Within TASK, defect complex of an oxygen vacancy and an added hydrogen atom near the a-SiO₂/a-InGaZnO₄ heterointerface (model 2) (3.2 Å into the a-InGaZnO₄ from interface 1) (remark: one site in one model; a metastable level in HSE06; the glass itself may hold the carrier; the passivant doesn't stay bonded at the defect; includes a wider rearrangement of the stack; the same calculation in HSE06 missed its lab check) is found to have a transition level above valence band of amorphous InGaZnO4 (+2/+1) of 0.46 eV.